When ZnNaKTe₂ [C2/m] is calculated with PBE, the bulk modulus B is 18 GPa.